{"compound": "tetragonal BaSrTi2O6", "space_group": "P4mm", "system": "neutral Ba vacancy, 40-atom host supercell", "method": "PBE+U", "remark": "doubtful: the moment doesn't fit the electron count, so bands are partly filled on this k-mesh", "M_tot per cell [μB]": 0.715, "highest spin magnetic moment among all atomic sites [μB]": 0.055}
{"compound": "AlS", "system": "substitutional Ge impurity at the Al site in a sheet, sublattice concentration 1/18", "method": "HSE06", "remark": "doubtful", "M_tot per cell [μB]": 1}
{"compound": "rock-salt TlBr", "space_group": "Fm-3m", "system": "neutral Tl interstitial, 32-atom cell", "method": "LDA", "remark": "doubtful", "M_tot per cell [μB]": 0.000, "highest spin magnetic moment among all atomic sites [μB]": 0.000}
{"compound": "trigonal SnSi3C4", "space_group": "P3m1", "system": "neutral Sn vacancy, biaxially strained by -1.5% in the (0001) plane (ordered-cell indices), supercell of 32 atoms", "method": "PBE+D3", "remark": "doubtful: the moment doesn't fit the electron count, so bands are partly filled on this k-mesh", "M_tot per cell [μB]": 1.055, "highest spin magnetic moment among all atomic sites [μB]": 0.716}
{"compound": "hexagonal HfC", "space_group": "P63mc", "system": "substitutional N impurity at the C site (site 1 of 2), dopant: N, 6.25%", "method": "PBE0", "remark": "doubtful", "M_tot per cell [μB]": 0.500, "highest spin magnetic moment among all atomic sites [μB]": 0.028}
{"compound": "SnSSe", "system": "substitutional As impurity at the Se site in a sheet, dopant: As, 14.3%", "method": "PW91", "remark": "doubtful: the moment doesn't fit the electron count, so bands are partly filled on this k-mesh", "M_tot per cell [μB]": 0.774, "highest spin magnetic moment among all atomic sites [μB]": 0.233}
{"compound": "trigonal Rb2ZnNiCl6", "space_group": "P-3", "system": "substitutional Ba impurity at the Rb site, sublattice concentration 1/6", "method": "LDA", "M_tot per cell [μB]": 5, "highest spin magnetic moment among all atomic sites [μB]": 1.253}
{"compound": "matlockite-type SrFCl", "space_group": "P4/nmm", "system": "Te substituting for Cl, 1 in 8", "method": "mBJ", "M_tot per cell [μB]": 1, "highest spin magnetic moment among all atomic sites [μB]": 0.490}
{"compound": "monoclinic Al3B5N8", "space_group": "Cm", "system": "neutral N vacancy (site 7 of 8), 32-atom host supercell", "method": "r2SCAN", "remark": "doubtful", "M_tot per cell [μB]": 0.220, "highest spin magnetic moment among all atomic sites [μB]": 0.060}
{"compound": "alpha-BeSO4", "system": "neutral F in an interstitial position, 30-atom host supercell", "method": "PBEsol+D3", "M_tot per cell [μB]": 1, "highest spin magnetic moment among all atomic sites [μB]": 0.210}
{"compound": "Li6ZnCl8", "space_group": "Fm-3m", "system": "neutral Cl vacancy (6-fold site), 30-atom cell", "method": "PBE", "M_tot per cell [μB]": 1, "highest spin magnetic moment among all atomic sites [μB]": 0.023}
{"compound": "rhombohedral MgZnO2", "space_group": "R-3m", "system": "substitutional Au impurity at the Zn site, sublattice concentration 1/7", "method": "PBEsol", "M_tot per cell [μB]": 0.999, "highest spin magnetic moment among all atomic sites [μB]": 0.484}
{"compound": "rhombohedral GaInO3", "space_group": "R3", "system": "substitutional Zn impurity at the In site (3-fold site), dopant: Zn, 25%", "method": "r2SCAN+D4", "M_tot per cell [μB]": 1, "highest spin magnetic moment among all atomic sites [μB]": 0.147}
{"compound": "tetragonal Rb2Hf2O5", "space_group": "P4/mmm", "system": "neutral Rb vacancy (8-fold site), 36-atom host supercell", "method": "PBE", "remark": "doubtful: the moment doesn't fit the electron count, so bands are partly filled on this k-mesh", "M_tot per cell [μB]": 0.556, "highest spin magnetic moment among all atomic sites [μB]": 0.036}
{"compound": "rhombohedral In2GaAl2N5", "space_group": "R3m", "system": "substitutional C impurity at the N site (next to 3 Ga and 1 In), sublattice concentration 1/15", "method": "HSEsol", "remark": "doubtful", "M_tot per cell [μB]": 0.000, "highest spin magnetic moment among all atomic sites [μB]": 0.003}
{"compound": "orthorhombic Mg2CdZnO4", "space_group": "Pmm2", "system": "substitutional B impurity at the Zn site, sublattice concentration 1/4", "method": "PBEsol", "remark": "doubtful", "M_tot per cell [μB]": 0.328, "highest spin magnetic moment among all atomic sites [μB]": 0.016}
{"compound": "trigonal YGa2N3", "space_group": "P3m1", "system": "substitutional Zn impurity at the Ga site (site 2 of 2), sublattice concentration 1/8", "method": "WC", "M_tot per cell [μB]": 0.984, "highest spin magnetic moment among all atomic sites [μB]": 0.195}
{"compound": "MgCdZn2S4", "space_group": "Amm2", "system": "Bi substituting for Mg, 1 in 4", "method": "PW91", "remark": "doubtful: the moment doesn't fit the electron count, so bands are partly filled on this k-mesh", "M_tot per cell [μB]": 0.893, "highest spin magnetic moment among all atomic sites [μB]": 0.265}
{"compound": "monoclinic In3GaP2As2", "space_group": "Pm", "system": "neutral native P interstitial, 32-atom host supercell", "method": "HSE06", "M_tot per cell [μB]": 1, "highest spin magnetic moment among all atomic sites [μB]": 0.179}
{"compound": "trigonal MgCdSSe", "space_group": "P3m1", "system": "neutral Cd vacancy, 36-atom host supercell", "method": "HSE03", "remark": "doubtful", "M_tot per cell [μB]": 2}
{"compound": "vacancy-ordered double perovskite Cs2PtBr6", "space_group": "Fm-3m", "system": "substitutional vanadium impurity at the Pt site, sublattice concentration 1/4", "method": "PBEsol", "M_tot per cell [μB]": 0.997, "highest spin magnetic moment among all atomic sites [μB]": 1.069}
{"compound": "Ga6P3As2Sb", "space_group": "P3m1", "system": "Fe substituting for Ga (next to 3 As and 1 P), 16.7% Fe", "method": "PBEsol", "remark": "doubtful: the moment doesn't fit the electron count, so bands are partly filled on this k-mesh", "M_tot per cell [μB]": 3.108, "highest spin magnetic moment among all atomic sites [μB]": 2.747}
{"compound": "rhombohedral LiH", "space_group": "R-3m", "system": "neutral H vacancy, biaxially strained by -2.4% in the (111) plane, cell of 54 atoms", "method": "PBEsol", "M_tot per cell [μB]": 1, "highest spin magnetic moment among all atomic sites [μB]": 0.027}
{"compound": "tetragonal GeSi5N8", "space_group": "I-4", "system": "substitutional Al impurity at the Si site (site 2 of 2), dopant: Al, 20%", "method": "LDA", "M_tot per cell [μB]": 1, "highest spin magnetic moment among all atomic sites [μB]": 0.149}
{"compound": "orthorhombic TiSi2O6", "space_group": "C222", "system": "substitutional In impurity at the Ti site, sublattice concentration 1/4", "method": "PBEsol", "M_tot per cell [μB]": 1, "highest spin magnetic moment among all atomic sites [μB]": 0.147}
{"compound": "W2Mo2S3Se5", "space_group": "P3m1", "system": "V substituting for Mo (site 1 of 2), 1 in 6", "method": "PBE+D3(BJ)", "remark": "doubtful", "M_tot per cell [μB]": 0.227, "highest spin magnetic moment among all atomic sites [μB]": 0.061}
{"compound": "rhombohedral CdSnF6", "space_group": "R-3", "system": "substitutional Sb impurity at the Sn site, sublattice concentration 1/4", "method": "PBEsol+D3", "M_tot per cell [μB]": 0.926, "highest spin magnetic moment among all atomic sites [μB]": 0.266}
{"compound": "monoclinic SnGeSb2Te5", "space_group": "Cm", "system": "neutral Te vacancy (site 4 of 5), 36-atom host supercell", "method": "PBE", "remark": "doubtful", "M_tot per cell [μB]": 0.493, "highest spin magnetic moment among all atomic sites [μB]": 0.076}
{"compound": "MgO", "space_group": "Fm-3m", "system": "neutral Mg vacancy, 54-atom cell", "method": "LDA", "M_tot per cell [μB]": 1.994, "highest spin magnetic moment among all atomic sites [μB]": 0.179}
{"compound": "BiSbSe2Te", "system": "neutral Te vacancy (next to 4 Bi and 2 Sb) in a sheet, 20-atom host supercell", "method": "PBE", "remark": "doubtful", "M_tot per cell [μB]": 0.219, "highest spin magnetic moment among all atomic sites [μB]": 0.040}
{"compound": "rhombohedral CdHgS2", "space_group": "R3m", "system": "neutral Cd vacancy, 28-atom host supercell", "method": "PBEsol", "remark": "doubtful", "M_tot per cell [μB]": 0.204, "highest spin magnetic moment among all atomic sites [μB]": 0.020}
{"compound": "WMoS3Te", "space_group": "P3m1", "system": "neutral S-on-Mo antisite, 24-atom cell", "method": "HSE06", "M_tot per cell [μB]": 0.000, "highest spin magnetic moment among all atomic sites [μB]": 0.000}